AlInN2 (Pmn2_1) by r²SCAN => theoretical smallest direct gap 1.490 eV; vs measured: Al0.5In0.5N (alloy, wurtzite, P63mc): optical gap = 2.56 eV (film, sputtered on sapphire, degenerate n-type 10^20-10^21 cm-3, Burstein-Moss shifted)